formula & system & method & remark & intensity-weighted centroid of the harmonic frequencies [cm-1] \\
\hline
clean (100) face of silicon with p(2×2)-ordered buckled dimers & band of the scissor of CH2 bonded to C and N (mixed with the antisymmetric deformation of CH3 bonded to C; antisymmetric deformation of CH3 bonded to N; 2 modes per cell) at the reacting site after the step Hf(NEtMe)4 → Hf(NEtMe)3* + NEtMe*, 1.2 nm² cell & rev-vdW-DF2 & the product may have lower forms & 1411 \\
dehydrated amorphous SiO₂ with strained, exposed Si and a free OH density of 1.4 nm⁻² & band of the rock of CH3 bonded to Si (mixed with the antisymmetric Si-C stretch of CH3 bonded to Si; the 3rd highest in wavenumber of 3 such; 3 modes per cell) at the reacting site after the step O-H* + SiMe3(NMe2) → O-SiMe3* + HNMe2, 1.5 nm² cell & rev-vdW-DF2 & such values missed their lab check in r2SCAN+rVV10; one small patch, and a learned potential made the glass; the product may have lower forms & 672 \\